Calculated properties

anisotropic Eliashberg theory in r²SCAN gives tetragonal BaNb5O8 (barium niobium oxide) (P4/m, No. 83) a superconducting transition temperature from anisotropic Eliashberg theory in r2SCAN, including any correction for spin-orbit coupling of 0.5 K. anisotropic Eliashberg theory in r²SCAN predicts that Ti2Ga3Al (Cmmm) has a superconducting transition temperature from anisotropic Eliashberg theory in r2SCAN, including any correction for spin-orbit coupling of 0.0 K.